formula, space group, system, functional, remark, result
WMoPt₂, I4/mmm, on the lattice of WMoRh2, hybrid DFT (HSE06), -, computed bandgap 0.00 eV
HfZr₂Ag, Cmmm, -, LAK, -, DOS within ~0.4 eV of E_F 0.802 states/eV per atom
Ge₄C, C2/m, -, GFN1-xTB (tight binding), -, lowest optical phonon frequency at Γ (imaginary shown as negative) 52.23 1/cm
GaB₂NSb₂, P3m1, -, BLYP, -, DOS within ~0.2 eV of E_F 0.110 states/eV per atom
MgIrP, P-6m2, -, DFT (r2SCAN), -, DOS within ~0.2 eV of E_F 0.428 states/eV per atom; free-carrier plasma energy averaged over all directions 6.968 eV; basal-plane Drude plasma energy ħω_p 7.896 eV; unscreened plasma frequency along c 4.581 eV; orientationally averaged ρλ figure of merit 9.247 10⁻¹⁶ Ω m²; (ρλ)_ab 7.645 10⁻¹⁶ Ω m²
Mo₄Sn₃PbO₁₆, R3, -, DFT (LDA), -, hole effective mass (harmonic mean over directions) 3.387 mₑ
KNa₂P, Pmmn, "+1.5% biaxial strain in the (001) plane, other dimensions held", DFT (r2SCAN), without LO-TO splitting, highest phonon wavenumber at q = 0 (without LO–TO splitting) 229 1/cm
Sr2LuPO6, Fm-3m, -, r2SCAN0, -, computed bandgap 7.89 eV
La₂Al₂Se, R3̄m, -, PET-MAD-S 1.6 (machine-learned potential), -, V/N 27.1 A^3/atom
H₄PbNCl₃, R3, +2.25% shear strain between [1-100] and [0001], DFT (r2SCAN), without LO-TO splitting, highest phonon wavenumber at q = 0 (without LO–TO splitting) 3416 1/cm
Ta₂CN, Amm2, -, vdW-DF-cx, -, DOS within ~0.4 eV of E_F 0.334 states/eV per atom
RbNaCaH₄, I4mm, -, DFT (r2SCAN), -, lowest optical phonon frequency at Γ (imaginary shown as negative) -189.5 1/cm; ⟨ε_∞⟩ 2.863; static refractive index n(0) averaged over directions 1.692; birefringence Δn (n_e − n_o) -0.015
GaSF, R3m, at 8 GPa, CHGNet 0.3.0+D3(BJ) (machine-learned potential), -, lowest optical phonon frequency at Γ (imaginary shown as negative) 54.34 1/cm
Pd₅Ge, R32, on the lattice of Pd5Sn, DFT (r2SCAN), without LO-TO splitting, highest phonon wavenumber at q = 0 (without LO–TO splitting) 193 1/cm
TaRuPtNi, Pmmm, -, MACE-MPA-0 (machine-learned potential), without LO-TO splitting, highest phonon wavenumber at q = 0 (without LO–TO splitting) 218 1/cm
Ag₈SF₆, R3̄, "+1.5% biaxial strain in the (10-10) plane, other dimensions held", r2SCAN+rVV10, -, energy difference ΔE with respect to the unstrained lattice 3.386 meV per atom; direction-averaged in-plane stress σ_ip (positive for tension) 2.238 GPa